DFT (r2SCAN) predicts that Cu on Ta's site in B-Ta2O5 [C2/c] (remark: the spin is unsure) has a local moment on the Cu atom (charge +1, in its PAW sphere) of -0.08 μB, a local moment on the Cu atom (charge -2, in its PAW sphere) of 1.01 μB and a local moment on the Cu atom (charge -3, in its PAW sphere) of 0.71 μB.
DFT (r2SCAN) gives a Cu atom occupying a Ga lattice site (Cu_Ga) in corundum-type gallia (remark: the spin is unsure) a local moment on the Cu atom (charge 0, in its PAW sphere) of 0.96 μB and a local moment on the Cu atom (charge -1, in its PAW sphere) of 0.69 μB.